Calculated properties

Q: What does HSE06 give for a random alloy of Cu2ZnSn0.125Ge0.875S4 (space group I-4)?
A: The computed energy band gap is 1.81 eV.

Q: What does r2SCAN give for the (100) surface of AlCrTaO6 (space group P42nm) (ending in 3 O over AlCrTa)?
A: The mean in-plane tensile surface stress is -1.0 N/m.

Q: What does r2SCAN give for a defect pair of the Al vacancy and B on the Al site in w-AlN (remark: B_Al–v_Al can rearrange into a lower defect)?
A: The ΔE relative to the closest pair (lowest found, q = -3, d = 4.37 Å) is 0.34 eV.

Q: What does HSE06 give for a defect pair of F at an interstitial site and N on the O site in baddeleyite (ZrO2) (remark: N_O–F_i can rearrange into a lower defect; shallow levels aren't counted)?
A: The most negative stable charge state is -2 e.

Q: What does HSE06 give for Nd on Pd's site in PdSeO3 (space group C2/m) (remark: further charges may be stable; 4f levels left out)?
A: The donor level (+/0) above Ev is 1.51 eV and the donor level (+/0) below Ec is 0.68 eV.

Task: estimate the HSE06 result for CoNbO4 (010) (space group C2/m) (top layer CoNbO4, then CoNbO4, from the bulk band edges).
Answer: EA 4.19 eV

Q: What does r2SCAN give for the (011) surface of Ag3AuF8 (space group C222) (ending in F over 3 F)?
A: The mean in-plane tensile surface stress is 0.6 N/m.

Task: estimate the r2SCAN result for a dilute Al impurity in Ca3Ag8 (space group Im-3m) (remark: it replaces Ag; with a chemical potential of -0.1 eV for the replaced atom).
Answer: dissolution energy from the elemental solute -0.37 eV

Task: estimate the r²SCAN with HSE06 band edges result for Sb on Pd's site in CuPdSbS3 (space group P212121) (in the growth that favours it most) (remark: further charges may be stable).
Answer: formation energy ΔEf with the Fermi level at the center of the bandgap 1.01 eV

Q: What does HSE06 give for N on the S site in HP2-SiS2 (space group P2_1/c) (Wyckoff 4e, x = 0.41, y = 0.14, z = 0.58)?
A: The donor level (+/0) above Ev is 1.09 eV, the donor level (+/0) below Ec is 2.77 eV, the acceptor level (0/-) above Ev is 1.22 eV and the acceptor level (0/-) below Ec is 2.64 eV.

Q: What does r²SCAN+rVV10 with HSE06 band edges give for Sn on the Sb site in SbAsO4 (space group P2_1/m) (in the growth limit that most favours this defect)?
A: The formation energy ΔEf with the Fermi level at the center of the bandgap is 1.37 eV.

Q: What does r²SCAN+U give for the (010) surface of Y2TiVO6 (space group P21/c) (ending in O over O and Y)?
A: The mean in-plane tensile surface stress is 0.4 N/m.

Q: What does HSE06 on a learned potential's paths give for Cu migration by the interstitial mechanism in Cu2CoSiS4 (space group I-42m) (charge: 1, path: the easiest)?
A: The migration barrier Em is 0.29 eV.

Q: What does r2SCAN give for NaNb3O8 (011) (space group Ibam) (top layer O, then O)?
A: The mean in-plane tensile surface stress is 2.8 N/m.

Task: estimate the r2SCAN result for Ba2SrO3 (001) (space group Immm) (top layer half a layer of SrO, then O).
Answer: surface energy γ 0.82 J/m2

Q: What does r2SCAN give for the neutral O vacancy in WO3 (space group P2_1/c) (Wyckoff position 4e at (0.25, 0.18, 0.49), O-rich limit)?
A: The change in total magnetization is 0.0 Bohr magnetons.